Simulation summary

* Zn3Al in R-3m, biaxially strained by +3% in the (0001) plane: PET-OMat-S (machine-learned potential) mean atomic volume 15.8 Å3/atom
* InGaNAs in R3m: PBEsol mean atomic volume 18.9 Å3/atom
* ordered Sn2.5Ge0.5Si2C in Cm: r²SCAN average distance between Ge and its 2 nearest neighbours 2.144 Å, average distance between Sn and its 2 nearest neighbours 2.546 Å
* WRuO5 in Amm2: r2SCAN-L density of states N(E) averaged over approximately E_F ± 0.2 eV 0.250 states/eV per atom
* CuKCs2F6 double perovskite, biaxially strained by -1.6% in the (111) plane: HSE12 (remark: without LO-TO splitting) ω_max(Γ) 514 cm⁻¹
* CdAuSn in F-43m: PBEsol resistivity ρ at 300 K 8.1 micro-ohm cm
* Al5N2As3 in Imm2, same cell size and shape as Ga5N2As3: TASK (remark: doubtful: so small a gap may close between the k-points) calculated electronic band gap 0.10 eV
* Sc3MgN in Pm-3m: r²SCAN cell length a 4.519 Å, crystal density 3.115 g cm⁻³, average nearest-neighbor distance 2.447 Å
* ordered CrS1.5Se0.5 in P3m1: LDA (remark: without LO-TO splitting) ω_max(Γ) 525 cm⁻¹
* ordered Ga0.8Al0.2P0.6As0.4 in R3m, biaxially strained by -3% in the (10-10) plane: PBEsol calculated minimum direct energy gap 0.921 eV
* Bi2In5Cs in P3m1, same cell size and shape as CsNa5Bi2: TASK density of states N(E) averaged over approximately E_F ± 0.2 eV 0.510 states/eV per atom
* Ba3PbTa2O9 in P-3m1: PBEsol calculated minimum direct energy gap 2.619 eV